Simulation summary

- monoclinic Al4 Co1 Ni1 Pt4 Ti2 (space group Cm): hybrid DFT (HSE06) (remark: doubtful: it includes the strain energy of another functional's geometry) enthalpy of mixing ΔH_mix from the Amm2 end members TiCoPt2Al2 and TiNiPt2Al2 0.579 meV atom⁻¹